First-principles data

half-Heusler SnNiZr, nitrogen at the tin position (N_Sn)
functional: r2SCAN with HSE06 band edges
remark: further charges may be stable
number of unpaired electrons in the +1 charge state: 0.00
number of unpaired electrons in the 0 charge state: 1